{"compound": "TlAgI2(100) surface", "space_group": "I4/mcm, tetragonal", "system": "8.2 Å slab", "method": "DFT-r2SCAN", "CBM depth below vacuum [eV]": 4.13}
{"compound": "V2CuF12", "space_group": "P-1, triclinic", "system": "2D form, layer count 1", "method": "rVV10", "CBM depth below vacuum [eV]": 7.51}
{"compound": "YHSe2", "system": "sheet", "method": "HSEsol", "CBM depth below vacuum [eV]": 3.99}
{"compound": "ZrSnS2Se2", "space_group": "Pmn21", "system": "sheet, 1 layer", "method": "r2SCAN+D3(BJ)", "CBM depth below vacuum [eV]": 6.04}